Calculated properties

Na₂CdGe (F-43m) by r²SCAN+SOC -> N(E) within ~0.2 eV of E_F 0.040 states/eV per atom, Voigt–Reuss–Hill shear modulus 19.62 GPa, polycrystalline Young's modulus (Hill) 49.72 GPa, C11 55.57 GPa, C12 25.58 GPa, C44 23.49 GPa
tetragonal SrZrO₃, +1.6% axial strain in the [001] direction by BLYP (remark: doubtful) -> m_h* (harmonic average over directions) 2.529 m0
Cd₃S₂Se (C2/m), under biaxial strain of -3.6% in the (001) plane by PET-MAD-S 1.6 (machine-learned potential) -> E(ε) − E(0) 23.21 meV atom⁻¹, average in-plane stress (tensile positive) -5.035 GPa
ordered Sn₀.₃₇₅Ge₀.₃₇₅Si₀.₂₅ (Pmm2) by PBE+D3(BJ) -> formation energy from the elements 0.1 eV atom⁻¹